Computed values

formula, system, functional, remark, "infrared intensity I⊥ (per cell, field perpendicular to the surface plane) [km/mol]"
α-cristobalite SiO2(101) with 4.9 NH2 per nm², "band of the Si-N stretch of NH2 bonded to Si (mixed with the motion of the slab's own bonds; rock of NH2 bonded to Si; 2 modes per cell) at the reacting site before the step N-H* + HfCl4 → N-HfCl3* + HCl, 1.6 nm² cell", HSE06-D3(BJ), not checked against measurements; one of several forms of this termination, 150
β-Si3N4(0001) with no adsorbed species, "band of the C-H stretch of CH3 bonded to N (the highest in wavenumber of 3 such; one mode per cell) at the reacting site after the step Hf(NEtMe)4 → Hf(NEtMe)3* + NEtMe*, supercell cross-section 1.5 nm²", PBEsol, not checked against measurements; the product may have lower forms, 1.1